Relaxed structures from a DFT study of HCO adsorbed on Si-terminated HfSi(210) (axes b < c < a)

They can include metastable forms and reference structures, such as a clean host or a free molecule. Learned potentials proposed many of the starting structures, and made any amorphous part.

A slab (CHHf24OSi24), relaxed in rev-vdW-DF2 with the first 20 atoms held:
51
Lattice="11.48 0 0 -4.7718 9.3161 0 0 0 22.5" pbc="T T F"
Si 0.788 1.233 6
Si 4.815 4.577 6
Si -1.598 5.891 6
Si 2.429 9.235 6
Hf 9.566 1.217 6.156
Hf 3.223 2.393 6.156
Hf 7.18 5.875 6.156
Hf 0.837 7.051 6.156
Hf 6.514 2.595 6.669
Hf 0.172 3.771 6.669
Hf 4.129 7.253 6.669
Hf -2.214 8.428 6.669
Si 4.923 0.411 6.825
Si 8.95 3.754 6.825
Si 2.537 5.069 6.825
Si 6.564 8.412 6.825
Si 2.329 3.303 8.543
Si 7.395 4.618 8.543
Si -0.057 7.961 8.543
Si 5.009 9.276 8.543
Hf 2.305 9.287 8.741
Hf 0.744 1.106 8.752
Hf 4.689 4.618 8.751
Hf -1.645 5.77 8.767
Hf 4.03 1.341 9.236
Hf 1.645 5.993 9.233
Hf 9.172 2.48 9.264
Hf 6.793 7.136 9.252
Si 4.069 7.192 9.344
Si 6.452 2.536 9.389
Si 0.075 3.757 9.352
Si -2.309 8.417 9.351
Hf 2.272 3.348 11.175
Hf 7.366 4.555 11.183
Si 2.553 7.932 11.243
Hf -0.154 8 11.18
Hf 4.95 9.218 11.235
Si -0.109 2.099 11.302
Si 4.965 3.325 11.357
Si -2.537 6.747 11.366
Hf 1.596 0.099 11.625
Hf -0.735 4.813 11.62
Hf 4.374 5.902 11.612
Hf 6.766 1.203 11.783
Si 3.981 1.19 12.056
Si 9.142 2.722 12.127
Si 1.646 5.856 12.067
Si 6.651 7.223 12.063
C 8.703 1.109 13.058
H 9.453 0.421 13.535
O 7.478 1.156 13.682

A slab (CHHf24OSi24), relaxed in rev-vdW-DF2 with the first 20 atoms held:
51
Lattice="11.48 0 0 -4.7718 9.3161 0 0 0 22.5" pbc="T T F"
Si 0.788 1.233 6
Si 4.815 4.577 6
Si -1.598 5.891 6
Si 2.429 9.235 6
Hf 9.566 1.217 6.156
Hf 3.223 2.393 6.156
Hf 7.18 5.875 6.156
Hf 0.837 7.051 6.156
Hf 6.514 2.595 6.669
Hf 0.172 3.771 6.669
Hf 4.129 7.253 6.669
Hf -2.214 8.428 6.669
Si 4.923 0.411 6.825
Si 8.95 3.754 6.825
Si 2.537 5.069 6.825
Si 6.564 8.412 6.825
Si 2.329 3.303 8.543
Si 7.395 4.618 8.543
Si -0.057 7.961 8.543
Si 5.009 9.276 8.543
Hf 2.3 9.271 8.741
Hf 0.745 1.108 8.762
Hf 4.686 4.603 8.772
Hf -1.648 5.765 8.75
Hf 9.179 2.483 9.241
Hf 1.641 6.001 9.227
Hf 4.038 1.329 9.251
Si 0.074 3.764 9.339
Hf 6.796 7.144 9.251
Si 4.078 7.176 9.348
Si -2.307 8.417 9.347
Si 6.463 2.535 9.385
Hf 2.225 3.398 11.183
Hf 7.384 4.538 11.189
Si 2.611 7.94 11.242
Hf -0.117 8.076 11.212
Hf 5.018 9.186 11.186
Si -0.137 2.1 11.35
Si 4.963 3.332 11.341
Si -2.516 6.751 11.334
Hf 1.532 0.067 11.601
Hf -0.776 4.761 11.619
Hf 4.362 5.898 11.63
Hf 6.771 1.204 11.775
Si 3.804 1.317 12.112
Si 9.085 2.563 12.052
Si 1.614 5.881 12.058
Si 6.654 7.184 12.075
C 5.099 0.3 13.084
H 0.001 8.635 13.53
O 6.162 0.884 13.698

A slab (CHHf24OSi24), relaxed in rev-vdW-DF2 with the first 20 atoms held:
51
Lattice="11.48 0 0 -4.7718 9.3161 0 0 0 22.5" pbc="T T F"
Si 0.788 1.233 6
Si 4.815 4.577 6
Si -1.598 5.891 6
Si 2.429 9.235 6
Hf 9.566 1.217 6.156
Hf 3.223 2.393 6.156
Hf 7.18 5.875 6.156
Hf 0.837 7.051 6.156
Hf 6.514 2.595 6.669
Hf 0.172 3.771 6.669
Hf 4.129 7.253 6.669
Hf -2.214 8.428 6.669
Si 4.923 0.411 6.825
Si 8.95 3.754 6.825
Si 2.537 5.069 6.825
Si 6.564 8.412 6.825
Si 2.329 3.303 8.543
Si 7.395 4.618 8.543
Si -0.057 7.961 8.543
Si 5.009 9.276 8.543
Hf 4.689 4.61 8.742
Hf 2.305 9.291 8.744
Hf 0.732 1.109 8.768
Hf -1.648 5.773 8.767
Hf 4.029 1.343 9.237
Hf 1.642 5.98 9.231
Hf 6.795 7.139 9.234
Hf 9.162 2.473 9.336
Si 4.071 7.18 9.327
Si 6.448 2.54 9.393
Si 0.068 3.748 9.364
Si -2.312 8.425 9.351
Hf 2.279 3.346 11.178
Hf 7.332 4.635 11.153
Si 2.521 7.89 11.176
Hf -0.154 8 11.175
Hf 4.945 9.185 11.271
Si -0.117 2.116 11.359
Si 4.98 3.334 11.354
Si -2.539 6.782 11.352
Hf 1.615 0.125 11.634
Hf -0.735 4.86 11.609
Hf 4.37 5.912 11.606
Hf 6.858 1.215 11.723
Si 4.034 1.196 12.059
Si 9.107 2.863 12.117
Si 1.663 5.847 12.079
Si 6.655 7.24 12.059
O 8.514 0.347 12.977
C 8.398 1.691 13.344
H 8.192 1.872 14.406

A slab (CHHf24OSi24), relaxed in rev-vdW-DF2 with the first 20 atoms held:
51
Lattice="11.48 0 0 -4.7718 9.3161 0 0 0 22.5" pbc="T T F"
Si 0.788 1.233 6
Si 4.815 4.577 6
Si -1.598 5.891 6
Si 2.429 9.235 6
Hf 9.566 1.217 6.156
Hf 3.223 2.393 6.156
Hf 7.18 5.875 6.156
Hf 0.837 7.051 6.156
Hf 6.514 2.595 6.669
Hf 0.172 3.771 6.669
Hf 4.129 7.253 6.669
Hf -2.214 8.428 6.669
Si 4.923 0.411 6.825
Si 8.95 3.754 6.825
Si 2.537 5.069 6.825
Si 6.564 8.412 6.825
Si 2.329 3.303 8.543
Si 7.395 4.618 8.543
Si -0.057 7.961 8.543
Si 5.009 9.276 8.543
Hf 0.755 1.098 8.724
Hf 2.293 9.293 8.736
Hf 4.671 4.616 8.768
Hf -1.641 5.762 8.775
Hf 4.03 1.329 9.213
Hf 9.178 2.491 9.238
Si 6.448 2.532 9.345
Hf 1.641 5.998 9.293
Hf 6.794 7.133 9.255
Si 4.078 7.187 9.345
Si -2.32 8.406 9.336
Si 0.085 3.762 9.371
Si -0.158 2.019 11.212
Hf 7.385 4.523 11.194
Hf -0.203 8.086 11.176
Si 2.628 8.124 11.234
Hf 5.034 9.179 11.182
Si 4.98 3.303 11.271
Hf 2.245 3.384 11.304
Si -2.513 6.702 11.401
Hf 1.597 0.058 11.62
Hf 6.755 1.313 11.65
Hf 4.253 5.851 11.633
Hf -0.672 4.723 11.694
Si 3.985 1.233 12.056
Si 9.089 2.552 12.055
Si 1.51 6.365 12.105
Si 6.624 7.165 12.063
O 1.142 4.118 12.937
C 2.328 4.989 13.054
H 2.743 4.949 14.071

A slab (CHHf24OSi24), relaxed in rev-vdW-DF2 with the first 20 atoms held:
51
Lattice="11.48 0 0 -4.7718 9.3161 0 0 0 22.5" pbc="T T F"
Si 0.788 1.233 6
Si 4.815 4.577 6
Si -1.598 5.891 6
Si 2.429 9.235 6
Hf 9.566 1.217 6.156
Hf 3.223 2.393 6.156
Hf 7.18 5.875 6.156
Hf 0.837 7.051 6.156
Hf 6.514 2.595 6.669
Hf 0.172 3.771 6.669
Hf 4.129 7.253 6.669
Hf -2.214 8.428 6.669
Si 4.923 0.411 6.825
Si 8.95 3.754 6.825
Si 2.537 5.069 6.825
Si 6.564 8.412 6.825
Si 2.329 3.303 8.543
Si 7.395 4.618 8.543
Si -0.057 7.961 8.543
Si 5.009 9.276 8.543
Hf 0.738 1.112 8.761
Hf 4.68 4.607 8.756
Hf -1.643 5.768 8.755
Hf 2.282 9.266 8.768
Hf 4.038 1.348 9.236
Hf 1.64 5.998 9.217
Hf 9.17 2.485 9.259
Si 0.073 3.761 9.349
Si 4.072 7.177 9.338
Hf 6.797 7.15 9.255
Si 6.455 2.534 9.356
Si -2.298 8.423 9.356
Hf 2.234 3.379 11.164
Hf 7.376 4.55 11.191
Hf 5.002 9.188 11.185
Si 4.968 3.347 11.334
Si -2.533 6.744 11.344
Si 2.631 7.928 11.258
Hf -0.138 8.03 11.309
Si -0.15 2.092 11.358
Hf 1.585 0.092 11.624
Hf -0.794 4.747 11.627
Hf 4.37 5.897 11.622
Hf 6.703 1.198 11.667
Si 3.88 1.324 12.027
Si 1.631 5.842 12.039
Si 9.031 2.559 12.067
Si 6.658 7.206 12.07
C 0.849 9.219 13.068
O 0.194 8.287 13.597
H 6.344 0.531 13.727
